{"formula": "TaNb2WS8", "sg": "Pmm2", "case": "O_S (next to 1 Nb and 2 Ta), substitution level 1/16", "xc": "HSE06+D3(BJ)", "DOS within ~0.4 eV of E_F [states/eV per atom]": 0.312}